Simulation summary

In7NAs6 in R3m, rhombohedral / DFT (PBEsol) / enthalpy of formation -0.07 eV/atom
WNi4 in I4/m, tetragonal / OFR2 / enthalpy of formation -0.11 eV/atom
NbAuGa in P63/mmc, hexagonal / PET-MAD-S 1.6 (machine-learned potential) / enthalpy of formation -0.22 eV/atom
TiRuNi3Ga3 in Amm2, orthorhombic / OFR2 (remark: doubtful: it includes the strain energy of another functional's geometry) / enthalpy of formation -0.45 eV/atom